First-principles data

cubic yttrium(III) oxide (Ia3̄), (Si_Y–V_O) defect complex, charge -3, on the Y site with 6 O at 2.25 to 2.33 Å, atom: Y with 5 O at 2.28 to 2.34 Å and 1 Si at 2.82 Å, 2.4 Å from the defect by HSE06 ΔSCF on r2SCAN geometries (remark: such values missed their lab check, which had only other elements) -> Y 3d XPS chemical shift vs. the equivalent site in the defect-free crystal -1.53 eV, Y 3d core-level shift with respect to the site-averaged pristine bulk value -1.45 eV